Simulation summary

Crystal  System  Method  Remark  Maximum Gibbs energy rise from the reactants or any minimum to a later transition state at 25 °C [kJ mol⁻¹]
reaction of Si(SiH3)3-SiH3 with H2O2/HF in water (Si-Si bond oxidation, silicon cluster model)  3 further explicit waters, etchant at 1 mol/L, its parts already together, an alternative to the lowest path found, one-step oxidation  ωB97M-V/C-PCM//B3LYP-D4  this method missed its lab check  133.7